Simulation summary

Task: estimate the DFT (r2SCAN) result for BeAl2SnN4 (Pmn2_1, no. 31).
Answer: magnetization M 0.00 μ_B/atom

Q: What does DFT (r2SCAN) give for BaNi2P4 (P6_222, no. 180)?
A: The ρ_calc is 5.13 g/cc, the cohesive energy is 4.26 eV/atom and the DOS at the Fermi level is 0.478 per eV per atom.

Q: What does hybrid DFT (HSE06) give for Hg3Ge17 (Fd-3m, no. 227)?
A: The calculated band-gap energy is 0.62 eV.

Q: What does DFT (r2SCAN) give for InSiO3 (C2/c, no. 15)?
A: The ΔEf is -2.32 eV/atom.

Task: estimate the DFT (r2SCAN) result for TiIrGe(112) surface (Pnma, no. 62).
Answer: vacuum work function 4.65 eV

Q: What does r2SCAN+rVV10 give for the (2-1-12) surface of Sc7Zr2N6 (P-31m)?
A: The vacuum work function is 2.67 eV.

Q: What does DFT (r2SCAN) give for KHf2N3 (P63/mmc)?
A: The ρ_calc is 8.75 g/cc, the formation energy with respect to competing phases is -135 meV/atom and the cohesive energy is 6.27 eV/atom.

Q: What does DFT (r2SCAN) give for Hf3Cd4B4 (R-3m, no. 166)?
A: The ρ_calc is 10.32 g/cc, the formation energy with respect to competing phases is 0 meV/atom, the cohesive energy is 5.00 eV/atom and the DOS at the Fermi level is 0.27 per eV per atom.

Task: estimate the DFT (r2SCAN) result for the (10-1) surface of Cd15PbGe8Si8P32 (P1) (remark: may be polar).
Answer: surface energy 0.71 J/m2

Q: What does r2SCAN+rVV10 give for CsDyTe4(001) surface (P4/nbm, no. 125) (remark: may be polar)?
A: The surface energy is 0.64 J/m2.

Q: What does hybrid DFT (HSE06) give for YbAlV2O8 (C2/m)?
A: The calculated minimum direct energy gap is 4.22 eV, the ρ_calc is 4.75 g/cc and the formation energy with respect to competing phases is 40 meV/atom.

Task: estimate the r2SCAN+rVV10 result for CaMn(BO3)2 (R-3, no. 148).
Answer: magnetization M 0.00 μ_B/atom